DFT results

* Ti₄GeC₃ MAX phase: r²SCAN width of the hyperbolic energy window 0.00 eV, CIE 1976 a,b chroma 5, lightness in CIE L*a*b* colour space 77, red–green coordinate a* 2, color coordinate b* 5, lowest plasma energy ħω_p over all polarisations 3.62 eV
* tetragonal Mg₃ZnTe₄ (magnesium zinc telluride) (I4̄2m, No. 121), (102) surface: r²SCAN E_surf 0.36 J/m^2
* AgHg2GaSe2S2 (Cm): HSEsol net magnetic moment μ 0.00 μ_B/atom
* tetragonal Ba₃SiO₅ (I4/mcm, No. 140): r2SCAN0 net magnetic moment μ 0.00 μ_B/atom
* orthorhombic Rb₃Au₄ intermetallic (Cmcm, No. 63): r2SCAN+rVV10 net magnetic moment μ 0.00 μ_B/atom
* trigonal CdCaSeS (P3m1, No. 156): derived from AMSET without the carriers' screening of phonons (r2SCAN's bands fitted to HSE06's, with spin-orbit coupling), and from the phonons' Boltzmann equation (r2SCAN+rVV10) ZT_max (p-type, T = 900 K, κ_ph scaled from 300 K) 0.416
* Zn4TeSe3 (I-42m): HSE net magnetic moment μ 0.00 μ_B/atom
* NaMg2F5 (Cmcm): HSE calculated minimum vertical gap between the valence and conduction bands 8.62 eV
* tetragonal KAlTe₂ (potassium aluminum telluride) (I4/mcm, No. 140): HSE calculated minimum vertical gap between the valence and conduction bands 2.54 eV
* SrZn2O3 (Cmc21): r2SCAN, harmonic min. optical phonon freq. at Γ (DFT-r2SCAN, neg. if imag.) 80 1/cm, highest q = 0 phonon frequency from the analytic part of the r2SCAN dynamical matrix 571 1/cm, r2SCAN minimum phonon frequency ω_min over cell-doubling modes (< 0 if imaginary) 15 1/cm, wavenumber of the largest imaginary mode at the r²SCAN level (written as negative, 0 if absent) 0 1/cm, ω_max (r2SCAN) 579 1/cm, mean vibrational frequency from the r²SCAN functional 286 1/cm
* CaAl2O4 (P6322): r²SCAN R(58.4 nm) from TDDFT 6.1 %, R(30.4 nm) from TDDFT 1.19 %, TD-DFT optical penetration depth δ_p at λ = 58.4 nm 11.0 nm, TD-DFT optical penetration depth δ_p at λ = 30.4 nm 21.5 nm
* orthorhombic TlEr₃Te₂ (thallium erbium telluride) (Immm, No. 71): r2SCAN+rVV10 ρ 9.44 g/cm3, ΔE vs. competing phases -7 meV/atom, total DOS at the Fermi energy 0.22 per eV per atom
* NaZn2GaTe4 (I-42m), temperature: 300, bands: hse06, carriers: holes, doping: 19: strained cells' levels (r2SCAN, without spin-orbit coupling) hole deformation potential 1.1 eV
* tetragonal CaPt₃Ge (calcium platinum germanide) (P4/nmm, No. 129): r2SCAN+rVV10 ρ 12.74 g/cm3, ΔE vs. competing phases 34 meV/atom, E_coh 5.71 eV per atom, total DOS at the Fermi energy 0.25 per eV per atom
* cubic CuIn₅S₈ (copper indium sulfide) (F4̄3m, No. 216): r2SCAN+rVV10 ρ 4.87 g/cm3, ΔE vs. competing phases -15 meV/atom, E_coh 3.75 eV per atom [measured: Cu0.5In2.5S4 (alloy, spinel, Fd-3m): density 4.85 g/cm³ (X-ray density)]
* tetragonal LaInO (lanthanum indium oxide) (P4/nmm, No. 129), temperature: 300: Boltzmann equation in r2SCAN mean ratio of phonon line width to phonon frequency at 300 K (DFT-BTE, r2SCAN) 6.60 %, ratio of coherence conductivity κ_c to total lattice thermal conductivity κ_L at 300 K (BTE with the r2SCAN functional) 4.00 %